Simulation summary

With rev-vdW-DF2, we obtain for the reaction HF* → F* + H* on Co/Si-terminated CoSi2(110) a F-H distance in the transition state (breaking bond) of 1.15 Å, a magnitude of the transition state's imaginary frequency (rigid slab) of 776 cm-1, a net Bader charge on the adsorbate in the transition state of -0.37 e and a zero-point correction to the forward barrier of -0.12 eV.